Task: estimate the LDA result for tetragonal RuSn2 in I4/mcm (remark: doubtful: it includes the strain energy of another functional's geometry).
Answer: E_form -0.2 eV atom⁻¹

Q: What does HSE06 give for a sheet of Li4OI2?
A: The computed bandgap energy is 5.4 eV.

Task: estimate the PBEsol result for orthorhombic ordered Sn0.5Si0.25Ge0.25O2 in Pmmm.
Answer: orientationally averaged effective hole mass (harmonic average) 1.409 m_e and energy difference ΔE with respect to the Imm2 ordered configuration 19.34 meV/atom

Q: What does r2SCAN give for TiHfCN in R-3m?
A: The V/N is 11 Å^3/atom.

Q: What does PET-OMat-S (machine-learned potential) give for Fe6AuSn4 in R-3m?
A: The E_form is 0.2 eV atom⁻¹.

Q: What does PBEsol give for ZrTiN2 in R-3m (+1.6% biaxial strain in the (0001) plane)?
A: The electronic DOS in a window of about ±0.2 eV centered on the Fermi energy is 0.394 states/eV per atom, the strain energy per atom is 7.674 meV/atom and the mean in-plane stress σ∥ (positive = tensile) is 7.244 GPa.

Q: What does PBE+D3(BJ) give for trigonal ordered Hf0.5Zr0.5SSe in P-3m1 (under biaxial strain of +1% in the (0001) plane) (remark: without LO-TO splitting)?
A: The highest optical phonon frequency at Γ is 311 cm^-1.

Q: What does PBE give for rhombohedral Sn5Ge4C in R3m?
A: The V/N is 28 Å^3/atom.

Q: What does r2SCAN give for trigonal ScCu2InO4 in P-3m1 (under biaxial strain of +3% in the (0001) plane) (remark: doubtful)?
A: The strain energy per atom is 14.67 meV/atom.

Task: estimate the MACE-MPA-0 (machine-learned potential) result for GaAlP2 in P3m1.
Answer: V/N 21 Å^3/atom

Q: What does PBEsol give for trigonal Hg6S5Se in P3m1?
A: The Voigt–Reuss–Hill shear modulus is 15.27 GPa, the Young's modulus E in the Hill approximation is 42.12 GPa, the C11 is 79.70 GPa, the C12 is 51.08 GPa, the C13 is 42.21 GPa and the C33 is 91.13 GPa.

Task: estimate the SevenNet-0+D3(BJ) (machine-learned potential) result for rhombohedral YLuO3 in R-3c.
Answer: V/N 14 Å^3/atom